Simulation summary

GGA-PBEsol gives a neutral O interstitial in Pd in Fm-3m (27-atom cell, from the pure elements) (remark: doubtful) an energy of formation of 1.48 eV.

GGA-PBE predicts that the (010) surface of HfTaNbC3 in Imm2, orthorhombic (4.5 Å thick film) has a WF of 3.31 eV.

GGA-PBEsol predicts that the (010) surface of ordered Sn0.5Si0.5O2 in Cmmm, orthorhombic (12.9 Å thick film) has an E_surf of 1.24 J/m^2.

revPBE predicts that a 2D sheet of In5GaSe6 (remark: doubtful) has an ionization potential of 5.87 eV.

BLYP predicts that a substitutional Cl impurity at the O site (ClO) (next to 4 Ni) in AuNiO2 in P-4m2, tetragonal (6.25% Cl doping) has a DOS within ~0.4 eV of E_F of 0.654 states/eV per atom.

In experiments on HgTe (F-43m), the electron affinity is 5.5 eV. GGA-PBE gives the (110) surface of HgTe in F-43m (11.5 Å film) an electron affinity χ of 4.28 eV.

HSE06@PBE gives the (11-20) surface of 2H-Si0.5Ge0.5 (9.8 Å slab, dangling bonds saturated with H) an ionization potential of 4.91 eV.

r²SCAN predicts that Sn3Si8Ge in P31m has a mass per unit volume of 3.816 g/cm³, an average nearest-neighbor distance of 2.429 Å, a cell parameter a of 6.996 Å, a lattice parameter c of 6.709 Å, an average nearest-neighbor distance around Ge (CN = 4) of 2.468 Å and an average nearest-neighbor distance around Si (CN = 4) of 2.470 Å.